the reaction Ni(dmap)2(g) + 2/3 Si3H8(g) → NiSi2(s) + 2 CH3N(CH3)CH2C(CH3)O(g) + 11/3 H2(g), dmap: 1-dimethylamino-2-propoxide by ωB97M(2) with measured sublimation enthalpies and rev-vdW-DF2's formation energy of the solid (remark: the same calculation in ωB97M-V missed its lab check) → reaction enthalpy at 298 K -0.01 eV
single N adatom on clean tetragonal W2N(001) (β-Mo2N structure) by r2SCAN+rVV10 (remark: this method missed its lab check on barriers; the adatom is metastable, as it's lower once it enters or rearranges the surface; the slab's magnetism may be an artefact; the surface is metastable, as it has a lower form) → adatom migration barrier for hopping in the most favorable direction 0.674 eV, surface migration energy by the hopping mechanism, second easiest direction 1.115 eV
a-In–Ga–Zn–O with cation ratio In:Ga:Zn = 1:3:6, Zn atom (bonded to 4 O; 3.49 Å from the defect) at interstitial H (charge -1; as H on metal; nearest metals Zn at 1.6 Å, Zn at 1.6 Å, In at 2.7 Å, Zn at 3.1 Å and Zn at 3.2 Å) by r2SCAN meta-GGA (remark: not checked against measurements; a learned potential made the glass; usually not the lowest form at this charge; includes a lasting rearrangement of the glass; without the cell's charged background, about 0.2 eV higher per unit of positive charge; with the core hole its sign may differ) → Zn 1s binding energy shift in the initial-state approximation, relative to the Zn mean in the pristine film -0.14 eV, defect-induced initial-state shift in the Zn 1s binding energy of the same atom -0.01 eV
Cp adsorbed on Si-terminated PtSi(011) (axes b < a < c) by rev-vdW-DF2 → shortest C-Si distance (adsorbate C, surface Si) 1.94 Å, shortest C-Pt distance (adsorbate C, surface Pt) 2.28 Å, maximum C–C bond distance in the adsorbate 1.54 Å
gas-phase ion-pair formation e⁻ + SiPh(OMe)3 → Si(OMe)3⁺ + Ph⁻ + e⁻ by ωB97M-V//ωB97X-D3(BJ) (remark: not checked against measurements) → thermochemical reaction threshold ΔE(0 K) 9.51 eV
polar dissociation of an isolated SiHFI2 molecule to SiHFI⁺ and I⁻ by electron impact by r2SCAN-D4//ωB97X-D3(BJ) (remark: not checked against measurements) → thermochemical reaction threshold ΔE(0 K) 7.92 eV
sinoite (disilicon dinitride oxide), N vacancy, charge +2, spin 1/2, about C1 symmetry, nucleus: O with 2 Si at 1.59 to 1.65 Å, 1.59 Å from the atom with the most spin by HSE06 hybrid DFT (remark: this charge is never the stable one) → ¹⁷O hyperfine coupling (A_xx + A_yy + A_zz)/3 -27.8 MHz, ¹⁷O anisotropic hfi parameter (A∥ − a)/2 -7.27 MHz, ¹⁷O quadrupole coupling constant -5.60 MHz, electric field gradient asymmetry parameter 0.28, spin density integrated over the atom's Voronoi cell 0.045 electrons, site-projected net spin of s character (PAW sphere) 0.003 electrons
gaseous SiF4(py), name: tetrafluoro(pyridine)silicon by B2GP-PLYP-D3(BJ)//ωB97X-D3(BJ) (remark: not checked against measurements) → ionization energy without geometry relaxation 10.72 eV, AIE (cation is a loosely bound fragment complex) 9.36 eV, E(neutral) − E(anion) with both at the neutral equilibrium geometry 0.19 eV, AEA 0.84 eV, anion vertical detachment energy 1.62 eV